Calculated properties

When interstitial H near the Al2O3–InP(001) interface (In-terminated InP) (6.1 Å into the InP from interface 2, the lower cation-terminated (001) face of InP against Al2O3, bonded to 1 P at charge +1, bonded to 1 In at charge -1) is calculated with TASK (remark: one site in one model; shallow levels aren't counted; its depth differs with its charge), the stable charge with the Fermi level at the VBM of InP is 1 e and the stable charge with the Fermi level at the CBM of InP is -1 e.